First-principles data

Calculations on an O atom (bonded to 2 Ga and 1 Zn; 3.75 Å from the defect) at an O vacancy (charge +2; the missing O was bonded to 1 Ga and 2 Zn; nearest metals Zn at 2.5 Å, Zn at 2.5 Å, Ga at 2.8 Å, Ga at 3.1 Å and Ga at 3.4 Å) in amorphous Ga-Zn oxide (Ga:Zn = 1:1) with HSE06 on r²SCAN geometries (remark: such values missed their lab check; a learned potential made the glass; includes a lasting rearrangement of the glass) yield a quadrupole coupling C_Q of ¹⁷O of 6.28 MHz. Calculations on an O atom (bonded to 3 In and 1 Zn at 2.07 to 2.19 Å) in a-In-Zn-O (cation ratio In:Zn = 5:1) (defect-free, quenched sample 4) with LAK on r²SCAN geometries (remark: such values missed their lab check; a learned potential made the glass) yield a quadrupole coupling C_Q of ¹⁷O of 1.74 MHz. With r2SCAN, we obtain for an O atom (bonded to 1 In, 1 Ga and 1 Zn; to 2 In and 1 Ga without the defect; 2.85 Å from the defect) at interstitial H (charge -1; as a hydroxyl; nearest metals Ga at 2.5 Å, In at 2.7 Å, In at 2.9 Å, In at 2.9 Å and In at 2.9 Å) in non-crystalline In–Ga–Zn oxide with [In]:[Ga]:[Zn] = 10:1:1 (remark: such values missed their lab check; a learned potential made the glass; metals trap two of the electrons, and in HSE06 such forms are almost never as stable as charge +1) a quadrupole coupling C_Q of ¹⁷O of -4.62 MHz and a field-gradient asymmetry η of 0.51. With LAK on r²SCAN geometries, we obtain for an O atom (bonded to 2 In, 1 Ga and 1 Zn; 3.78 Å from the defect) at interstitial H (charge -1; as a hydroxyl; nearest metals Ga at 2.5 Å, Ga at 2.5 Å, Ga at 2.8 Å, In at 2.8 Å and In at 3.0 Å) in non-crystalline In–Ga–Zn oxide with [In]:[Ga]:[Zn] = 1:2:1 (remark: such values missed their lab check; a learned potential made the glass; it may ionize in a larger cell; metals trap two of the electrons, and in HSE06 such forms are almost never as stable as charge +1; includes a lasting rearrangement of the glass) a quadrupole coupling C_Q of ¹⁷O of -2.06 MHz. With r2SCAN, we obtain for an O atom (bonded to 2 In and 2 Zn; 2.62 Å from the defect) at an O vacancy holding one H (charge -1; as H on metal; the missing O was bonded to 1 In, 2 Ga and 1 Zn; nearest metals Ga at 1.8 Å, In at 1.9 Å, Ga at 2.3 Å, Zn at 2.3 Å and Ga at 3.5 Å) in non-crystalline In–Ga–Zn oxide with [In]:[Ga]:[Zn] = 3:2:1 (remark: such values missed their lab check; a learned potential made the glass; metals trap two of the electrons, and in HSE06 such forms are almost never as stable as charge +1) a quadrupole coupling C_Q of ¹⁷O of 2.79 MHz and a field-gradient asymmetry η of 0.71. Calculations on an O atom (bonded to 1 In, 1 Ga and 2 Zn at 1.88 to 2.42 Å) in non-crystalline In–Ga–Zn oxide with [In]:[Ga]:[Zn] = 1:4:1 (defect-free, quenched sample 3) with LAK on r²SCAN geometries (remark: such values missed their lab check; a learned potential made the glass) yield a quadrupole coupling C_Q of ¹⁷O of 4.50 MHz. With r2SCAN, we obtain for an O atom (bonded to 3 In and 1 Zn; 3.77 Å from the defect) at an O vacancy (charge 0; the missing O was bonded to 3 In; nearest metals In at 1.7 Å, In at 1.9 Å, In at 2.0 Å, In at 3.6 Å and Zn at 3.7 Å) in amorphous In-Ga-Zn oxide (In:Ga:Zn = 3:1:1) (remark: such values missed their lab check; a learned potential made the glass) a quadrupole coupling C_Q of ¹⁷O of -1.98 MHz and a field-gradient asymmetry η of 0.60. Calculations on an O atom (bonded to 2 In and 1 Ga at 1.82 to 2.17 Å) in amorphous In-Ga oxide (In:Ga = 2:1) (defect-free, quenched sample 3) with LAK on r²SCAN geometries (remark: such values missed their lab check; a learned potential made the glass) yield a quadrupole coupling C_Q of ¹⁷O of 4.11 MHz. Calculations on an O atom (bonded to 1 In and 2 Ga; to 2 In and 2 Ga without the defect; 3.81 Å from the defect) at an O vacancy (charge 0; the missing O was bonded to 4 In; nearest metals In at 2.0 Å, In at 2.1 Å, In at 2.2 Å, In at 2.6 Å and Ga at 3.5 Å) in non-crystalline In–Ga–Zn oxide with [In]:[Ga]:[Zn] = 3:1:2 with r2SCAN (remark: such values missed their lab check; a learned potential made the glass; includes a lasting rearrangement of the glass) yield a quadrupole coupling C_Q of ¹⁷O of 3.94 MHz and a field-gradient asymmetry η of 0.28. Calculations on an O atom (bonded to 2 Ga and 1 Zn at 1.85 to 2.10 Å) in amorphous In-Ga-Zn oxide (In:Ga:Zn = 1:3:6) (defect-free, quenched sample 8) with LAK on r²SCAN geometries (remark: such values missed their lab check; a learned potential made the glass; the sign means little, as η is near 1) yield a quadrupole coupling C_Q of ¹⁷O of 5.29 MHz. With r2SCAN, we obtain for an O atom (bonded to 3 Ga; 2.77 Å from the defect) at an O vacancy holding one H (charge +1; as H on metal; the missing O was bonded to 3 Ga; nearest metals Ga at 1.9 Å, Ga at 2.0 Å, Ga at 2.1 Å, Ga at 3.0 Å and Ga at 3.5 Å) in a-Ga-Zn-O (cation ratio Ga:Zn = 5:1) (remark: such values missed their lab check; a learned potential made the glass) a quadrupole coupling C_Q of ¹⁷O of 5.15 MHz and a field-gradient asymmetry η of 0.19. Calculations on an O atom (bonded to 1 In and 3 Zn at 1.99 to 2.24 Å) in a-In-Zn-O (cation ratio In:Zn = 1:2) (defect-free, quenched sample 6) with LAK on r²SCAN geometries (remark: such values missed their lab check; a learned potential made the glass) yield a quadrupole coupling C_Q of ¹⁷O of 2.17 MHz. With HSE06 on r²SCAN geometries, we obtain for an O atom (bonded to 1 In and 2 Ga; 3.31 Å from the defect) (the higher in coupling of 2 such) at interstitial H (charge -1; as a hydroxyl; nearest metals Ga at 2.4 Å, Ga at 2.5 Å, In at 2.6 Å, Ga at 2.8 Å and In at 3.2 Å) in non-crystalline In–Ga–Zn oxide with [In]:[Ga]:[Zn] = 2:3:1 (remark: such values missed their lab check; a learned potential made the glass; the structure isn't a minimum in HSE06; metals trap two of the electrons, and in HSE06 such forms are almost never as stable as charge +1) a quadrupole coupling C_Q of ¹⁷O of 6.74 MHz. With LAK on r²SCAN geometries, we obtain for an O atom (bonded to 3 In and 1 Ga at 1.86 to 2.50 Å) in a-In-Ga-O (cation ratio In:Ga = 3:1) (defect-free, quenched sample 7) (remark: such values missed their lab check; a learned potential made the glass; the sign means little, as η is near 1) a quadrupole coupling C_Q of ¹⁷O of -2.97 MHz. Calculations on an O atom (bonded to 2 Ga and 2 Zn at 1.85 to 2.25 Å) in a-Ga-Zn-O (cation ratio Ga:Zn = 1:2) (defect-free, quenched sample 6) with LAK on r²SCAN geometries (remark: such values missed their lab check; a learned potential made the glass) yield a quadrupole coupling C_Q of ¹⁷O of -2.44 MHz. Calculations on an O atom (bonded to 2 In and 1 Ga; 2.36 Å from the defect) at an O vacancy (charge +2; the missing O was bonded to 2 In and 1 Ga; nearest metals Ga at 2.0 Å, In at 2.1 Å, In at 2.5 Å, In at 3.0 Å and In at 3.2 Å) in amorphous In-Ga oxide (In:Ga = 1:2) with HSE06 on r²SCAN geometries (remark: such values missed their lab check; a learned potential made the glass) yield a quadrupole coupling C_Q of ¹⁷O of 5.93 MHz. With LAK on r²SCAN geometries, we obtain for an O atom (bonded to 2 In and 1 Zn at 1.94 to 2.11 Å) in a-InGaZnO4 (cooling rate 3 K/ps) (defect-free, quenched sample 6) (remark: such values missed their lab check; a learned potential made the glass) a quadrupole coupling C_Q of ¹⁷O of 5.13 MHz. Calculations on an O atom (bonded to 1 Ga and 2 Zn; to 1 Ga and 3 Zn without the defect; 2.82 Å from the defect) at an O vacancy holding two H (charge +2; as one H on metal and a hydroxyl; the missing O was bonded to 2 Ga and 1 Zn; nearest metals Zn at 1.7 Å, Ga at 1.8 Å, Ga at 3.1 Å, Ga at 3.3 Å and Ga at 3.3 Å) in amorphous Ga-Zn oxide (Ga:Zn = 2:1) with r2SCAN (remark: such values missed their lab check; a learned potential made the glass; includes a lasting rearrangement of the glass) yield a quadrupole coupling C_Q of ¹⁷O of 4.55 MHz and a field-gradient asymmetry η of 0.22. Calculations on an O atom (bonded to 4 Zn; 3.63 Å from the defect) at an O vacancy (charge 0; the missing O was bonded to 4 Zn; nearest metals Zn at 1.7 Å, Zn at 1.8 Å, Zn at 1.9 Å, Zn at 2.1 Å and Zn at 3.2 Å) in a-In-Zn-O (cation ratio In:Zn = 1:5) with LAK on r²SCAN geometries (remark: such values missed their lab check; a learned potential made the glass; it may ionize in a larger cell; the sign means little, as η is near 1) yield a quadrupole coupling C_Q of ¹⁷O of -2.57 MHz. Calculations on an O atom (bonded to 1 In and 2 Ga; 3.15 Å from the defect) at an O vacancy (charge +2; the missing O was bonded to 1 In and 2 Ga; nearest metals Ga at 2.1 Å, In at 2.3 Å, Ga at 3.1 Å, Ga at 3.5 Å and In at 3.6 Å) in amorphous In-Ga oxide (In:Ga = 1:5) with r2SCAN (remark: such values missed their lab check; a learned potential made the glass; the sign means little, as η is near 1) yield a quadrupole coupling C_Q of ¹⁷O of -5.54 MHz and a field-gradient asymmetry η of 0.99. With LAK on r²SCAN geometries, we obtain for an O atom (bonded to 4 Zn at 1.96 to 2.07 Å) in a-Ga-Zn-O (cation ratio Ga:Zn = 1:5) (defect-free, quenched sample 4) (remark: such values missed their lab check; a learned potential made the glass) a quadrupole coupling C_Q of ¹⁷O of 1.68 MHz. With r2SCAN, we obtain for an O atom (bonded to 4 In; 3.34 Å from the defect) at an O vacancy holding one H (charge -1; as H on metal; the missing O was bonded to 3 In; nearest metals In at 1.7 Å, In at 1.9 Å, In at 2.2 Å, In at 3.3 Å and In at 3.7 Å) in amorphous In-Zn oxide (In:Zn = 2:1) (remark: such values missed their lab check; a learned potential made the glass; it may ionize in a larger cell; metals trap two of the electrons, and in HSE06 such forms are almost never as stable as charge +1; the sign means little, as η is near 1) a quadrupole coupling C_Q of ¹⁷O of -2.04 MHz and a field-gradient asymmetry η of 1. Calculations on an O atom (bonded to 2 In and 2 Zn; 2.65 Å from the defect) at an O vacancy (charge +2; the missing O was bonded to 2 Ga and 2 Zn; nearest metals Ga at 2.1 Å, Zn at 2.2 Å, Zn at 2.4 Å, Ga at 2.4 Å and Zn at 3.2 Å) in non-crystalline In–Ga–Zn oxide with [In]:[Ga]:[Zn] = 2:1:3 with r2SCAN (remark: such values missed their lab check; a learned potential made the glass) yield a quadrupole coupling C_Q of ¹⁷O of 1.25 MHz and a field-gradient asymmetry η of 0.40. With LAK on r²SCAN geometries, we obtain for an O atom (bonded to 2 In and 2 Zn; 3.72 Å from the defect) at an O vacancy holding one H (charge +1; as H on metal; the missing O was bonded to 2 In and 2 Zn; nearest metals Zn at 1.9 Å, Zn at 2.0 Å, In at 2.2 Å, In at 2.4 Å and Ga at 3.3 Å) in non-crystalline In–Ga–Zn oxide with [In]:[Ga]:[Zn] = 5:1:3 (remark: such values missed their lab check; a learned potential made the glass) a quadrupole coupling C_Q of ¹⁷O of -1.52 MHz.